Simulation summary

periclase (MgO), nitrogen dopant on an oxygen site, charge +1, spin 1, about D3d symmetry, nucleus: Mg with 5 O at 2.01 to 2.10 Å and 1 N at 2.22 Å, 2.22 Å from the atom with the most spin, mean of 6 alike | PBEsol on HSE06 geometries (remark: the isotropic part lacks core polarization) | ²⁵Mg Fermi contact term a_iso 1.48 MHz | b(²⁵Mg) = (A∥ − a)/2 -0.47 MHz